Relaxed structures from a DFT study of interstitial C near the interface of amorphous HfO2 on amorphous InGaZn4O7

They can include metastable forms and reference structures, such as a clean host or a free molecule. Learned potentials proposed many of the starting structures, and made any amorphous part.

A periodic cell (CGa11Hf40In11O157Zn44, charge +4), relaxed in r2SCAN:
264
Lattice="11 0 0 0 11 0 0 0 26.5684" pbc="T T T"
O 4.22 8.682 0.155
O 9.716 0.309 0.364
O 0.169 7.022 0.409
O 3.031 6.447 0.571
O 6.721 8.793 0.811
O 9.619 8.996 0.894
In 1.45 2.412 1.008
Zn 7.357 6.953 1.028
O 1.791 9.974 1.063
O 6.178 5.41 1.217
Zn 6 1.659 1.309
O 1.359 4.4 1.529
Zn 2.854 8.315 1.524
In 7.975 10.312 1.52
O 5.197 10.859 1.538
Zn 0.014 10.287 1.828
Zn 4.475 5.935 1.929
Zn 3.384 0.03 2.137
Zn 10.131 7.444 2.057
O 10.957 1.461 2.221
O 7.833 1.228 2.365
O 5.377 3.115 2.372
O 2.667 1.759 2.54
Zn 5.568 8.992 2.487
Zn 6.919 4.233 2.629
O 8.891 3.964 2.695
O 8.399 6.985 2.681
O 4.207 7.721 2.829
Ga 9.288 2.205 2.877
Zn 1.507 5.138 3.283
O 3.508 5.353 3.569
O 0.128 6.504 3.57
O 10.561 9.401 3.615
O 7.021 9.812 3.556
In 3.816 3.172 3.699
Zn 1.027 1.839 3.861
O 3.985 10.517 3.966
In 8.984 5.605 4.13
Zn 5.799 0.199 4.29
O 1.793 3.514 4.468
O 2.225 8.339 4.484
O 9.959 1.838 4.626
O 7.021 4.819 4.555
Ga 3.619 6.976 4.608
Ga 0.416 8.021 4.61
Zn 7.992 8.784 4.794
Zn 10.185 10.914 4.792
O 5.084 2.017 4.97
O 1.299 0.266 5.148
Ga 2.759 10 5.168
Zn 6.42 3.301 5.492
O 8.26 7.144 5.641
O 5.088 7.368 5.642
O 10.072 4.952 5.839
Zn 1.081 4.683 5.937
Zn 6.502 6.073 6.074
O 8.867 10.258 6.054
Zn 9.594 3.061 6.172
O 2.43 6.105 6.2
O 6.037 10.81 6.311
O 0.07 7.969 6.413
Zn 4.709 1.281 6.724
Ga 1.202 1.358 6.678
O 7.793 2.382 6.733
Zn 5.367 8.956 6.708
Ga 7.71 0.462 6.901
O 0.507 3.022 6.947
O 5.355 4.466 6.852
O 3.315 9.435 6.867
In 9.493 6.573 7.292
O 2.887 1.094 7.372
Zn 10.322 9.559 7.381
Zn 3.727 5.286 7.463
Zn 2.018 7.684 7.473
O 10.99 0.393 7.684
O 7.652 5.495 7.921
O 6.378 8.323 8.292
In 6.591 3.637 8.407
Ga 2.691 10.445 8.445
O 5.248 1.992 8.474
O 7.726 0.249 8.713
Zn 0.67 3.896 8.745
O 10.7 5.573 8.715
O 9.429 8.374 8.704
O 1.373 9.136 8.708
O 3.477 6.912 8.806
O 2.635 4.151 8.852
Zn 3.338 2.354 9.176
Ga 0.244 0.942 9.445
Zn 4.666 8.34 9.382
Zn 5.796 0.512 9.567
In 6.774 6.442 9.552
O 4.224 10.234 9.554
O 2.057 0.764 9.785
In 7.737 9.335 9.751
O 10.759 2.621 9.89
O 5.354 4.905 9.977
In 10.931 8.937 10.279
Zn 8.292 1.383 10.408
O 7.389 3.139 10.401
In 3.298 5.506 10.406
O 10.113 10.883 10.379
Ga 10.296 5.909 10.455
O 6.102 8 10.794
O 8.44 6.12 10.864
O 4.048 2.139 11.028
O 0.575 7.116 11.025
O 6.95 10.999 11.073
Zn 5.585 3.374 11.325
In 3.388 0.038 11.477
O 8.945 8.861 11.474
Zn 8.424 4.285 11.663
Zn 10.83 2.663 11.847
O 10.43 4.588 11.766
O 1.639 9.844 11.881
O 3.735 6.917 12.049
O 2.296 4.618 12.08
Zn 2.102 7.989 12.07
Zn 9.342 10.646 12.204
O 9.118 1.657 12.283
Zn 2.793 2.707 12.479
Zn 8.255 7.383 12.507
Ga 5.199 7.995 12.458
O 4.723 9.768 12.533
Zn 6.372 10.821 12.912
Zn 0.616 5.548 13.042
O 5.163 4.051 13.109
O 1.034 1.856 13.163
O 3.783 1.015 13.441
O 6.483 7.083 13.437
Zn 3.566 5.24 13.499
Zn 1.039 10.865 13.529
O 8.191 4.172 13.62
O 1.358 7.3 13.712
O 6.585 1.643 13.765
Ga 8.301 2.326 13.842
O 10.199 10.092 13.848
O 9.519 6.751 13.866
Zn 6.438 5.097 14.095
Zn 10.691 8.231 14.27
O 7.164 9.681 14.297
O 3.027 3.285 14.5
Zn 4.072 10.401 14.633
Hf 4.883 2.293 14.672
O 0.006 4.405 14.668
O 4.481 8.439 14.806
O 2.092 10.074 15.002
Hf 1.178 2.85 15.078
O 9.303 1.607 15.201
Hf 9.285 5.342 15.298
O 3.16 5.984 15.263
Hf 2.532 7.916 15.334
Hf 8.743 10.482 15.362
Hf 6.506 7.961 15.487
O 7.309 6.024 15.648
O 5.314 3.924 15.887
O 4.799 0.789 16.067
O 0.618 8.054 16.103
O 8.46 8.493 16.114
O 0.852 1.359 16.318
O 8.26 3.871 16.335
O 7.546 0.551 16.625
O 10.286 10.153 16.585
O 1.929 3.625 16.871
Hf 3.556 4.846 16.888
O 5.304 6.529 16.992
Hf 1.326 10.429 17.005
O 9.873 6.159 17.09
O 5.883 9.099 17.065
O 2.843 8.827 17.193
Hf 8.76 2.149 17.293
Hf 6.66 4.778 17.406
Hf 10.063 8.212 17.364
Hf 5.85 0.06 17.698
O 10.237 3.584 18.218
Hf 4.404 7.929 18.159
Hf 0.992 2.321 18.349
O 2.986 6.207 18.276
O 2.083 0.636 18.42
O 10.133 1.073 18.388
O 4.888 4.205 18.37
O 7.354 2.925 18.505
O 7.744 5.913 18.75
O 0.299 9.47 18.689
O 8.784 8.744 18.935
Hf 9.699 5.364 19.035
O 4.625 9.863 18.973
O 7.472 0.23 19.096
O 5.096 1.439 19.219
O 0.323 6.841 19.341
O 2.254 3.721 19.37
Hf 9.373 10.668 19.628
O 5.658 7.42 19.756
Hf 4.169 3.168 19.944
Hf 1.915 5.622 20.032
Hf 7.659 7.729 20.23
Hf 7.09 1.897 20.407
O 0.619 2.026 20.449
Hf 1.044 8.716 20.376
O 2.782 7.588 20.499
Hf 4.261 10.887 20.583
O 10.856 4.657 20.662
O 9.079 6.544 20.833
O 8.952 1.21 20.902
O 2.342 10.155 21.027
O 5.784 3.38 21.051
O 8.323 3.781 21.065
O 3.695 5.087 21.07
O 3.303 1.626 21.174
O 10.86 10.358 21.211
O 6.059 0.365 21.409
O 8.316 9.526 21.372
Hf 10.062 2.793 21.475
Hf 4.708 7.322 21.552
Hf 1.525 0.833 21.785
O 4.668 9.329 21.903
O 6.705 7.893 22.149
O 0.124 8.01 22.128
O 1.466 5.797 22.21
Hf 10.243 5.859 22.316
Hf 6.928 4.086 22.645
O 5.681 5.756 22.67
O 7.336 2.158 22.802
Hf 6.489 9.972 22.769
O 10.867 1.434 22.94
Hf 9.665 9.901 22.922
Hf 3.489 4.829 23.078
O 2.249 3.212 23.221
O 10.4 3.959 23.164
O 3.596 7.051 23.246
O 8.36 5.606 23.255
Hf 1.531 7.381 23.482
O 4.837 3.456 23.673
O 8.142 10.889 23.715
O 2.24 0.614 23.823
O 8.73 8.33 23.914
Hf 7.046 6.999 24.062
O 5.525 0.405 24.194
Hf 0.656 2.771 24.33
O 10.919 6.604 24.393
O 5.86 8.717 24.53
Hf 3.889 1.901 24.647
O 10.953 9.574 24.633
Hf 7.25 1.608 24.728
O 2.461 5.71 24.784
O 2.417 8.617 24.842
O 7.474 3.728 24.882
Zn 9.125 4.729 25.134
O 9.39 1.801 25.289
O 5.588 6.089 25.255
Hf 3.981 7.227 25.421
Hf 1.839 10.396 25.456
Hf 9.869 8.01 25.637
O 10.902 4.101 25.735
O 0.423 1.151 25.841
O 2.375 2.815 25.755
O 8.356 6.61 25.822
O 3.602 0.231 25.955
C 10.086 1.055 26.037
O 5.463 2.4 25.993
Zn 5.989 4.32 26.125
Hf 5.448 10.16 26.071
O 7.12 0.304 26.345
Hf 1.247 5.488 26.441

A periodic cell (CGa11Hf40In11O157Zn44, charge +4), relaxed in r2SCAN:
264
Lattice="11 0 0 0 11 0 0 0 26.5684" pbc="T T T"
O 4.346 8.604 0.131
O 10.918 6.943 0.504
O 2.938 6.422 0.68
In 1.357 2.397 0.844
O 9.7 9.317 0.897
O 6.71 8.899 0.985
O 1.9 9.993 1.127
Zn 7.311 7.09 1.209
O 6.16 5.564 1.36
Zn 5.892 1.733 1.453
O 1.286 4.383 1.486
Zn 2.873 8.357 1.493
O 5.132 10.95 1.502
In 7.992 10.387 1.673
Zn 0.13 10.409 1.774
Zn 4.42 5.964 2.021
Zn 3.309 0.077 2.116
O 10.803 1.39 2.073
Zn 10.132 7.703 2.167
O 7.762 1.345 2.358
O 5.3 3.256 2.405
O 2.554 1.814 2.483
Zn 5.469 9.13 2.577
O 8.877 4.056 2.717
Zn 6.901 4.29 2.682
Ga 9.257 2.285 2.813
O 8.395 7.252 2.859
O 4.179 7.77 2.862
Zn 1.438 5.151 3.219
O 3.426 5.392 3.62
O 0.098 6.535 3.599
O 10.57 9.379 3.611
O 6.991 9.921 3.616
In 3.706 3.198 3.692
Zn 0.948 1.858 3.755
O 3.98 10.557 3.946
In 8.997 5.67 4.151
Zn 5.762 0.275 4.357
O 1.702 3.531 4.439
O 9.96 1.873 4.548
O 2.215 8.37 4.536
O 7.031 4.874 4.586
Ga 3.586 7.01 4.641
Zn 7.989 8.689 4.633
Ga 0.42 8.031 4.66
Zn 10.165 10.933 4.743
O 5.026 2.08 4.971
O 1.287 0.306 5.103
Ga 2.751 10.045 5.157
Zn 6.377 3.355 5.487
O 8.244 7.17 5.689
O 5.072 7.401 5.657
Zn 1.062 4.708 5.92
O 10.06 4.978 5.855
O 8.863 10.304 6.02
Zn 9.58 3.081 6.126
Zn 6.493 6.118 6.103
O 2.404 6.129 6.23
O 6.007 10.865 6.345
O 0.059 7.987 6.454
Ga 1.188 1.381 6.639
Zn 4.684 1.341 6.736
O 7.779 2.41 6.698
Zn 5.363 8.995 6.712
Ga 7.706 0.492 6.876
O 0.48 3.033 6.934
O 5.346 4.504 6.866
O 3.317 9.493 6.858
In 9.485 6.589 7.313
Zn 10.247 9.591 7.342
O 2.865 1.14 7.367
Zn 3.711 5.31 7.473
Zn 2.001 7.699 7.496
O 0.021 0.38 7.67
O 7.646 5.515 7.948
O 6.368 8.349 8.3
In 6.593 3.663 8.405
Ga 2.69 10.476 8.432
O 5.24 2.032 8.481
O 7.738 0.276 8.692
Zn 0.656 3.907 8.726
O 10.703 5.593 8.723
O 9.418 8.403 8.701
O 1.421 9.137 8.745
O 3.485 6.926 8.821
O 2.62 4.173 8.859
Zn 3.325 2.38 9.179
Ga 0.249 0.955 9.421
Zn 4.656 8.367 9.387
Zn 5.802 0.534 9.538
O 4.23 10.267 9.544
In 6.756 6.466 9.567
In 7.729 9.357 9.743
O 2.057 0.787 9.784
O 10.746 2.628 9.875
O 5.354 4.917 9.997
In 10.931 8.95 10.248
Zn 8.305 1.396 10.372
O 7.388 3.148 10.394
In 3.301 5.516 10.413
O 10.124 10.895 10.361
Ga 10.299 5.925 10.46
O 6.088 8.023 10.807
O 8.442 6.137 10.861
O 6.95 0.016 11.047
O 4.042 2.159 11.027
O 0.564 7.14 11.03
Zn 5.583 3.376 11.322
In 3.39 0.055 11.457
O 8.941 8.881 11.465
Zn 8.43 4.294 11.632
Zn 10.835 2.666 11.831
O 10.437 4.594 11.759
O 1.65 9.858 11.885
O 2.302 4.62 12.09
O 3.731 6.917 12.06
Zn 2.103 8.001 12.053
O 9.119 1.66 12.249
Zn 9.363 10.66 12.183
Zn 2.781 2.707 12.479
Zn 8.255 7.401 12.489
Ga 5.184 8.004 12.474
O 4.72 9.787 12.534
Zn 6.384 10.819 12.88
Zn 0.64 5.532 13.027
O 5.165 4.046 13.12
O 1.02 1.872 13.174
O 3.757 1.029 13.429
O 6.49 7.072 13.417
Zn 3.565 5.234 13.521
Zn 1.049 10.881 13.516
O 8.202 4.175 13.59
O 6.573 1.638 13.737
O 1.378 7.277 13.693
Ga 8.283 2.329 13.788
O 10.208 10.089 13.833
O 9.508 6.766 13.857
Zn 6.463 5.104 14.045
Zn 10.715 8.227 14.211
O 7.15 9.658 14.274
O 3.029 3.29 14.504
Zn 4.075 10.384 14.58
Hf 4.876 2.292 14.658
O 0.019 4.416 14.676
O 4.484 8.401 14.749
O 2.101 10.072 14.992
O 9.279 1.582 15.136
Hf 1.185 2.861 15.095
Hf 9.299 5.356 15.287
O 3.158 5.963 15.302
Hf 2.543 7.892 15.323
Hf 8.732 10.45 15.326
Hf 6.5 7.938 15.461
O 7.298 6.006 15.636
O 5.308 3.889 15.914
O 4.798 0.752 16.021
O 0.608 8.043 16.051
O 8.438 8.478 16.108
O 0.761 1.376 16.315
O 8.288 3.868 16.284
O 7.563 0.528 16.61
O 10.257 10.146 16.579
O 1.951 3.585 16.903
Hf 3.56 4.829 16.937
O 5.31 6.491 17.021
O 5.857 9.063 17.03
Hf 1.311 10.42 16.953
O 9.866 6.133 17.102
Hf 8.832 2.129 17.17
O 2.865 8.774 17.176
Hf 10.064 8.177 17.323
Hf 6.668 4.754 17.372
Hf 5.837 0.012 17.639
O 10.236 3.567 18.214
Hf 4.404 7.888 18.184
O 3.007 6.173 18.343
O 2.074 0.628 18.351
O 10.104 1.053 18.394
Hf 0.975 2.289 18.385
O 7.36 2.856 18.366
O 4.907 4.171 18.404
O 0.39 9.357 18.57
O 7.761 5.859 18.773
O 8.863 8.65 18.985
O 4.669 9.827 18.981
O 7.435 0.117 19.066
Hf 9.725 5.316 19.086
O 5.112 1.413 19.174
O 2.229 3.689 19.409
O 0.348 6.745 19.368
Hf 9.339 10.633 19.598
O 5.675 7.405 19.804
Hf 4.133 3.14 19.961
Hf 1.926 5.567 20.142
Hf 7.128 1.889 20.18
Hf 7.685 7.645 20.254
Hf 1.101 8.65 20.27
O 0.597 1.944 20.493
O 2.835 7.541 20.549
Hf 4.351 10.907 20.572
O 10.851 4.591 20.754
O 2.436 10.101 20.835
O 8.906 1.157 20.903
O 9.008 6.394 20.949
O 5.806 3.234 21.03
O 8.301 3.655 20.978
O 10.911 10.273 21.009
O 3.288 1.573 21.111
O 3.719 5.02 21.121
O 8.384 9.549 21.404
O 6.15 0.487 21.455
Hf 10.057 2.698 21.568
Hf 4.738 7.375 21.609
Hf 1.547 0.662 21.765
O 0.026 7.861 21.963
O 4.79 9.413 21.968
O 6.762 7.921 22.16
O 1.489 5.853 22.275
Hf 10.297 5.809 22.421
Hf 6.893 4.078 22.495
O 5.716 5.809 22.638
Hf 9.99 9.553 22.73
Hf 6.588 10.04 22.762
O 10.945 1.341 22.957
O 2.357 3.29 23.175
Hf 3.535 4.851 23.161
O 7.779 2.555 23.344
O 10.476 3.878 23.258
O 8.34 5.424 23.449
O 3.627 7.206 23.355
O 1.099 9.625 23.373
Hf 1.573 7.576 23.493
O 5.016 3.489 23.65
O 2.433 0.828 23.712
O 8.941 8.14 23.779
O 8.515 10.884 23.797
Hf 7.083 6.997 24.076
O 5.8 0.499 24.222
Hf 0.931 2.565 24.361
O 10.982 6.678 24.455
O 6.161 8.836 24.521
Hf 4.05 1.92 24.633
C 9.364 0.105 24.778
O 2.51 5.63 24.839
Zn 9.297 4.219 24.927
O 10.213 10.125 24.955
Hf 7.272 1.807 25.129
O 5.588 6.058 25.236
O 2.106 8.343 25.312
Hf 1.917 10.449 25.253
O 9.374 1.183 25.386
Hf 3.896 7.112 25.54
O 3.739 0.071 25.717
O 2.661 2.841 25.726
O 0.115 3.892 25.739
Hf 9.785 7.99 25.721
O 0.878 1.02 25.881
O 7.838 3.591 25.922
O 8.172 6.964 25.942
O 5.511 2.44 26.105
Hf 5.562 10.118 26.098
Zn 6.131 4.442 26.315
O 7.267 0.206 26.406
Hf 1.17 5.529 26.425

A periodic cell (CGa11Hf40In11O157Zn44, charge +4), relaxed in r2SCAN:
264
Lattice="11 0 0 0 11 0 0 0 26.5684" pbc="T T T"
O 4.475 8.621 0.164
C 9.953 10.298 0.183
O 10.954 7.321 0.43
O 2.951 6.527 0.719
In 1.349 2.499 1.023
Zn 7.372 7.109 0.972
O 6.843 9.051 0.966
Zn 4.951 2.035 1.164
O 6.25 5.514 1.183
O 9.607 10.289 1.429
O 5.251 0.185 1.489
O 1.318 4.495 1.467
O 2.055 9.963 1.454
Zn 3.089 8.355 1.615
In 7.503 10.909 1.786
Zn 4.516 5.824 2.006
Zn 10.175 7.665 2.159
Zn 3.473 0.021 2.289
O 10.931 1.565 2.279
Zn 0.437 10.515 2.307
O 5.198 3.473 2.373
O 2.728 1.876 2.496
Zn 6.979 4.231 2.579
O 8.978 4.108 2.712
O 8.428 7.203 2.655
Zn 5.881 8.719 2.664
O 7.72 1.561 2.95
O 4.395 7.666 2.92
Ga 9.337 2.362 3.07
Zn 1.498 5.207 3.242
O 3.448 5.433 3.645
O 0.143 6.572 3.593
O 6.993 9.903 3.701
In 3.771 3.289 3.84
O 10.632 9.385 3.757
Zn 1.076 1.92 3.895
In 8.982 5.743 4.12
O 4.062 10.627 4.089
Zn 5.851 0.357 4.377
O 1.752 3.608 4.487
O 7.032 4.914 4.516
O 2.31 8.386 4.515
O 10.095 1.917 4.75
Ga 3.671 7.017 4.68
Ga 0.516 8.015 4.707
Zn 8.069 8.915 4.898
Zn 10.236 10.973 4.901
O 5.096 2.145 5.009
O 1.349 0.321 5.152
Ga 2.813 10.049 5.226
Zn 6.495 3.388 5.48
O 8.294 7.221 5.648
O 5.125 7.428 5.723
O 10.074 5.034 5.842
Zn 1.075 4.781 5.971
Zn 6.534 6.129 6.108
O 8.9 10.327 6.12
O 2.451 6.162 6.248
Zn 9.631 3.16 6.257
O 6.062 10.909 6.38
O 0.126 7.981 6.487
Ga 1.219 1.438 6.687
Zn 4.723 1.373 6.755
O 7.823 2.466 6.754
O 5.365 4.513 6.848
Zn 5.399 9.042 6.752
Ga 7.741 0.551 6.944
O 3.344 9.481 6.917
O 0.55 3.107 6.984
In 9.501 6.624 7.321
O 2.899 1.149 7.379
Zn 3.751 5.335 7.503
Zn 2.043 7.716 7.549
Zn 10.401 9.59 7.452
O 0.002 0.46 7.668
O 7.642 5.566 7.918
O 6.397 8.393 8.329
In 6.586 3.699 8.42
O 5.256 2.049 8.504
Ga 2.697 10.502 8.461
O 7.756 0.318 8.743
O 10.7 5.595 8.719
O 9.446 8.409 8.721
O 1.356 9.21 8.711
Zn 0.697 3.937 8.795
O 3.489 6.963 8.847
O 2.656 4.196 8.875
Zn 3.344 2.398 9.201
Ga 0.239 0.977 9.444
Zn 4.679 8.393 9.427
Zn 5.789 0.563 9.595
In 6.772 6.495 9.574
O 4.221 10.283 9.571
O 2.052 0.812 9.794
In 7.757 9.381 9.763
O 10.741 2.65 9.883
O 5.362 4.943 9.983
In 10.956 8.97 10.327
Zn 8.281 1.422 10.399
O 7.378 3.176 10.393
In 3.307 5.539 10.438
O 10.124 10.9 10.369
Ga 10.304 5.944 10.457
O 6.09 8.028 10.83
O 8.45 6.156 10.852
O 4.055 2.153 11.039
O 0.604 7.131 11.002
O 6.941 0.012 11.073
Zn 5.58 3.394 11.331
In 3.366 0.05 11.484
O 8.953 8.882 11.478
Zn 8.431 4.314 11.628
O 10.43 4.601 11.744
Zn 10.805 2.673 11.844
O 1.621 9.829 11.86
O 2.279 4.62 12.07
O 3.733 6.907 12.078
Zn 2.111 7.984 12.085
O 9.094 1.66 12.247
Zn 9.343 10.674 12.196
Zn 2.748 2.705 12.448
Zn 8.253 7.409 12.511
Ga 5.178 7.999 12.504
O 4.692 9.772 12.533
Zn 6.35 10.807 12.902
Zn 0.601 5.522 13.048
O 0.998 1.831 13.135
O 5.137 4.046 13.117
O 3.709 0.989 13.435
O 6.49 7.055 13.415
Zn 3.521 5.201 13.544
Zn 1.027 10.849 13.526
O 8.178 4.15 13.558
O 6.53 1.638 13.726
O 1.357 7.259 13.7
Ga 8.248 2.311 13.797
O 9.519 6.711 13.834
O 10.195 10.051 13.818
Zn 6.453 5.096 14.001
Zn 10.686 8.193 14.242
O 7.118 9.611 14.243
O 2.981 3.264 14.432
Hf 4.826 2.275 14.649
O 10.986 4.365 14.649
Zn 4.038 10.354 14.606
O 4.448 8.366 14.739
O 2.063 10.011 14.982
O 9.269 1.53 15.106
Hf 1.153 2.812 15.063
Hf 9.271 5.308 15.287
O 3.102 5.918 15.319
Hf 2.51 7.852 15.342
Hf 8.698 10.38 15.304
Hf 6.463 7.88 15.478
O 7.261 5.945 15.609
O 5.211 3.855 15.927
O 4.755 0.746 16.013
O 8.421 8.389 16.049
O 0.58 7.984 16.071
O 8.235 3.8 16.214
O 0.79 1.297 16.265
O 7.523 0.469 16.54
O 10.206 10.071 16.562
O 1.955 3.52 16.845
Hf 3.514 4.801 16.967
O 5.282 6.516 16.96
O 5.837 9.076 17.013
Hf 1.246 10.369 16.956
Hf 8.79 2.072 17.129
O 9.791 6.052 17.098
O 2.807 8.769 17.194
Hf 6.628 4.688 17.331
Hf 10.019 8.073 17.334
Hf 5.816 0.039 17.64
O 10.279 3.512 18.011
Hf 4.403 7.907 18.144
O 7.238 2.77 18.235
O 10.089 1.027 18.341
Hf 0.968 2.265 18.336
O 2.978 6.187 18.332
O 2.006 0.557 18.381
O 4.894 4.213 18.429
O 0.236 9.373 18.594
O 7.675 5.815 18.729
O 8.716 8.605 18.862
O 7.425 0.149 19.002
O 4.64 9.843 18.965
Hf 9.594 5.098 19.098
O 5.07 1.433 19.197
O 2.269 3.676 19.33
O 0.335 6.776 19.317
Hf 9.322 10.555 19.492
O 5.581 7.353 19.769
Hf 4.179 3.176 19.998
Hf 1.869 5.555 20.068
Hf 7.166 1.899 20.179
Hf 7.619 7.572 20.166
Hf 1.05 8.619 20.246
O 8.6 3.585 20.287
O 0.551 2.007 20.451
O 2.751 7.488 20.598
Hf 4.293 10.902 20.567
O 10.909 4.642 20.698
O 8.917 1.021 20.844
O 8.988 6.372 20.884
O 2.368 10.094 20.888
O 5.919 3.327 21.029
O 10.89 10.276 21.018
O 3.274 1.619 21.177
O 3.623 4.948 21.166
O 8.312 9.44 21.234
O 6.103 0.455 21.396
Hf 9.921 2.684 21.469
Hf 4.656 7.317 21.588
Hf 1.492 0.724 21.682
O 0.115 7.891 21.946
O 4.688 9.351 21.899
O 6.678 7.893 22.082
Hf 10.253 5.813 22.346
O 1.46 5.754 22.352
O 5.706 5.789 22.621
Hf 6.567 9.965 22.641
O 7.959 2.495 22.695
Hf 9.769 9.825 22.681
Hf 6.598 3.967 22.85
O 10.859 1.193 22.926
O 10.404 3.886 23.121
Hf 3.229 4.772 23.179
O 3.55 7.08 23.331
O 8.299 5.379 23.388
Hf 1.52 7.588 23.444
O 4.75 3.384 23.506
O 8.882 8.102 23.543
O 8.252 10.825 23.537
O 2.365 0.339 23.609
O 2.223 3.081 23.596
Hf 7.026 6.974 23.952
O 0.281 9.333 24.091
O 5.668 0.619 24.177
Hf 0.333 2.569 24.428
O 0.052 6.553 24.398
Hf 3.844 1.76 24.499
O 6.146 8.867 24.481
Hf 7.712 1.481 24.619
Zn 9.034 4.19 24.938
O 7.102 3.506 24.972
O 2.518 5.587 24.983
O 2.352 8.483 25.12
O 9.511 2.079 25.197
O 5.569 6.111 25.169
Hf 9.797 7.873 25.317
Hf 1.845 10.438 25.337
Hf 3.92 7.164 25.54
O 3.729 0.035 25.783
O 1.678 1.666 25.761
O 10.982 4.164 25.755
O 8.216 6.813 25.764
O 9.199 9.741 25.901
Hf 5.601 10.189 26.036
O 4.421 2.859 26.103
Zn 5.774 4.374 26.153
O 7.19 0.556 26.34
Hf 1.111 5.702 26.447
O 0.073 10.804 26.453
